According to PBEsol, TaW₆Ti [P4/mmm, No. 123] has a lowest optical phonon frequency at Γ (imaginary shown as negative) of 128.1 cm^-1.